First-principles data

| formula | system | theory | remark | ΔBE(O 1s) relative to the O mean in the defect-free film [eV] |
|---|---|---|---|---|
| amorphous InZnO_x (In/Zn = 2/1) | O atom (neighbours In at 2.12 Å (which has 5 O), In at 2.16 Å (6 O), In at 2.18 Å (5 O), In at 2.24 Å (5 O)), pristine, quenched model 2 | HSE06 ΔSCF on r2SCAN geometries | not checked against measurements; a learned potential made the glass | 0.26 |